trigonal Te (P3121) was studied in PBE+D3(BJ), where its lowest zone-centre optic mode frequency (negative when imaginary) equals 81.02 cm⁻¹.

ordered Hg₀.₅Zn₀.₅Se₀.₅Te₀.₅ (P3m1) was studied in PET-MAD-S 1.6 (machine-learned potential), where its lowest zone-centre optic mode frequency (negative when imaginary) equals 32.75 cm⁻¹.

Within GFN1-xTB (tight binding), ordered Si₀.₅Ge₀.₅ (P-3m1) (+2.4% (0001) biaxial strain, out-of-plane dimension fixed) is found to have a lowest zone-centre optic mode frequency (negative when imaginary) of 50.54 cm⁻¹.

Within r2SCAN+rVV10, Cl2 Co1 (P-3m1) (keeping the CoBr₂ lattice) is found to have a lowest zone-centre optic mode frequency (negative when imaginary) of 153.0 cm⁻¹.

A 2D sheet of Pt1 S2 Se2 Sn1 was studied in MACE-MPA-0+D3(BJ) (machine-learned potential), where its lowest zone-centre optic mode frequency (negative when imaginary) equals 82.75 cm⁻¹.

ordered In₀.₅Ga₀.₅Te (R3m) was studied in PBE+D4, where its lowest zone-centre optic mode frequency (negative when imaginary) equals 36.22 cm⁻¹.

Ge1 K2 O4 Pb1 (C2) was studied in GGA-PBEsol, where its lowest zone-centre optic mode frequency (negative when imaginary) equals 36.53 cm⁻¹, its average high-frequency dielectric constant equals 3.824 and its zero-frequency electronic refractive index (directional average) equals 1.956.

Hf1 O4 Si1 (Cmmm) was studied in GGA-PBE, where its lowest zone-centre optic mode frequency (negative when imaginary) equals 149.8 cm⁻¹.

Within GGA-PBE, C3 Ga3 Sc1 (P6₃/mmc) is found to have a lowest zone-centre optic mode frequency (negative when imaginary) of 73.31 cm⁻¹.

Within GGA-PBE, Cs1 Li1 O4 W1 (I-4) is found to have a lowest zone-centre optic mode frequency (negative when imaginary) of 39.30 cm⁻¹ and an average high-frequency dielectric constant of 2.499.

CsCl-type RuSi (-1.5% axial strain in the [001] direction) was studied in RPBE, where its lowest zone-centre optic mode frequency (negative when imaginary) equals 223.7 cm⁻¹.

Within LDA, Al1 In2 P2 Sb1 (I-4m2) (+0.75% equibiaxial strain in (001)) is found to have a lowest zone-centre optic mode frequency (negative when imaginary) of 44.46 cm⁻¹.

Within GGA-PBEsol, O3 W1 (Pm-3m) (uniaxial ε_[001] = -4.5%, ε_⊥ = 0) is found to have a lowest zone-centre optic mode frequency (negative when imaginary) of -334.8 cm⁻¹.

Within GFN1-xTB (tight binding), InGaAl2P4 (R3m) (-2% biaxial strain in the (0001) plane) is found to have a lowest zone-centre optic mode frequency (negative when imaginary) of 40.76 cm⁻¹.

Within SevenNet-l3i5 (machine-learned potential), LiDy4MnCd2 (R-3m) is found to have a lowest zone-centre optic mode frequency (negative when imaginary) of 38.79 cm⁻¹.

Within rigid-ion Morse (force field), cubic SrSnO3 (Pm-3m) is found to have a lowest zone-centre optic mode frequency (negative when imaginary) of 114.3 cm⁻¹.